Simulation summary

formula; symmetry; case; method; remark; result
vanadium–strontium neutral-atom pair in isolation; -; lowest electronic state found, spin-unrestricted; scalar-relativistic MP2; unlike r2SCAN's; "number of excess majority-spin electrons at a distance of 1.4 Å 1; number of excess majority-spin electrons at a distance of 1.5 Å 1; number of excess majority-spin electrons at a distance of 1.6 Å 3"
rhombohedral La3Pt2; R-3, rhombohedral; r2SCAN structure; r²SCAN+SOC + Boltzmann transport with a constant mean free path; "the same calculation in r2SCAN missed its lab check; the mean Hall coefficient's sign depends on the scattering that is assumed"; "Hall carrier density at 295 K from the absolute value of the average Hall coefficient 1.17 ×10²² cm⁻³; Hall mobility at 295 K divided by the mean free path in nm 1.48 cm²/Vs"
antipolar Pbca-HfO2 with 3.12% of the host cations replaced by aluminum and 3.12% by niobium; -; stress-free, one quasi-random Hf30AlNbO64 cell; r²SCAN+rVV10; not checked against measurements; "min(a_pc, b_pc, c_pc) 4.979 angstrom; intermediate edge length of the pseudocubic cell 5.036 angstrom; pseudocubic long-axis length 5.201 angstrom"
a-In–Ga–Zn–O with cation ratio In:Ga:Zn = 5:1:3; -; O atom (bonded to 1 In, 1 Ga and 1 Zn at 1.85 to 2.10 Å), defect-free, quenched sample 4; LAK on r²SCAN geometries; "such values missed their lab check; a learned potential made the glass"; electric quadrupole coupling constant C_Q of the O-17 nucleus 4.43 MHz
gas-phase dissociative electron attachment e⁻ + Si(OH)(OEt)3 → Si(OEt)3 + OH⁻; -; -; PBE0-D3(BJ)//ωB97X-D3(BJ); not checked against measurements; thermochemical onset at 0 K 4.06 eV
RuCp2 adsorbed on Ru(0001) precovered with 10.1 H per nm²; -; 1.59 nm² cell; r²SCAN+rVV10//rev-vdW-DF2; "the same calculation in rev-vdW-DF2 missed its lab check on clean surfaces; the search may have missed a lower arrangement of the layer"; "adsorption energy E_ads (negative = bound) -1.19 eV; ΔE_ads relative to the clean surface (positive = weaker adsorption) 0.27 eV"
wurtzite GaN containing 33.3 at.% lanthanum relative to total cations; -; (0001) film at -2% biaxial strain, one quasi-random Ga32La16N48 cell, single domain; r²SCAN+rVV10; -; clamped-ion elastic modulus C33 322 GPa
gaseous TeF; -; -; ωB97M-V//PBE0-D3(BJ); spin-orbit coupling is treated only roughly; multiplicity (2S + 1) of the ground state 2
(101) surface of α-cristobalite SiO2 with a single-silanol density of 4.9 nm⁻²; -; "Zn atom (in C2H7HfO3Zn; bonded to 2 O and C) of the adsorbed product of the step Hf-O-H* + ZnEt2 → Hf-O-ZnEt* + C2H6 (earlier: HfCl4 binds at O-H and loses Cl as HCl, then H2O replaces the grafted group's Cl with OH, releasing HCl (three times)), coverage 0.61 per nm²"; r²SCAN ΔSCF on r²SCAN+rVV10 geometries; "not checked against measurements; the product may have lower forms"; "core-level Zn 2p3/2 binding-energy shift (relative to Zn bonded to 2 C in gaseous ZnEt2) -0.28 eV; initial-state part of the Zn 2p3/2 shift (relative to Zn bonded to 2 C in gaseous ZnEt2) 0.18 eV; final-state (screening) part of the Zn 2p3/2 shift (relative to Zn bonded to 2 C in gaseous ZnEt2) -0.46 eV"
amorphous InGaZnO4; -; "O atom (bonded to 3 In; 2.90 Å from the defect) at interstitial H (charge +1; as a hydroxyl; nearest metals In at 2.4 Å, In at 2.6 Å, Ga at 2.9 Å, In at 3.0 Å and Ga at 3.1 Å)"; HSE06 on r²SCAN geometries; "such values missed their lab check; a learned potential made the glass"; electric quadrupole coupling constant C_Q of the O-17 nucleus 5.39 MHz
a-SiN:H ([H] = 20 at.%, cell composition Si44N62H26); -; reaction Si-H + H2S → Si-SH + H2 of one molecule with one Si-H bond, at one 1.48 Å bond picked as typical, with the attacked Si bonded to 2 H and 2 N, and the leaving H to 1 Si; r²SCAN on r²SCAN+rVV10 geometries; "not checked against measurements; the glass is a bond-switching model; other bonds change too"; reactant complex energy with respect to the isolated molecule and the empty glass 1.36 eV
gas-phase ion-pair formation e⁻ + TaMeCl3 → TaCl3⁺ + CH3⁻ + e⁻; -; -; r²SCAN-D4//ωB97X-D3(BJ); not checked against measurements; thermochemical onset at 0 K 10.34 eV
clean TiN(100) surface; -; "surface Ti atom (bonded to H and 5 N; 0.1 Å above the adsorbate-free surface's top heavy atom) beside adsorbed atomic H, coverage 0.86 per nm²"; RPBE ΔSCF on r²SCAN+rVV10 geometries; "its lab check passed, but had no case like this; its calibration, in a metal, may not carry over"; binding energy E_b of the titanium 2p3/2 level with respect to the Fermi energy after calibration to one experimental line 454.94 eV
T-phase (P42/nmc) Hf0.5Zr0.5O2 (110) film with 5 layers of metal ions and vacuum on both sides; -; indexed on a 3.6 × 3.6 × 5.2 Å cell, Hf and Zr in alternate planes, bare; HSE06 on r²SCAN+rVV10 geometries; "not checked against measurements; the film left that phase as it relaxed, and what it became depends on the search"; "surface excess energy per unit area relative to the parent crystal, averaged over both sides 1.144 J m-2; energy difference E − E_m (m: bulk monoclinic P21/c phase) 499.2 meV per cation; vacuum-level difference ΔE_vac between the two sides (absolute value) 0.08 eV"
atomic Zn on Zn-precovered Ir(111) (15.5 Zn/nm²); -; 1.03 nm² cell; rev-vdW-DF2; -; minimum Zn(ads)-Zn(surf) bond distance 2.59 angstrom
interstitial O at the coincidence interface of C54 TiSi2(001) with bcc Ta(110); -; one solute atom per 1.18 nm², matched at 6:15 surface cells, rotated by 10.7°, Ta strained by 1.6% and 0.2%, with a the shortest axis and c the longest; r²SCAN; "not checked against measurements; an idealized interface, with no sites tried inside the Ta; the conductor would break within itself first"; free-surface segregation energy from an interstitial site in bulk TiSi2 (negative if bound) (solute on the Ta fracture surface) -4.32 eV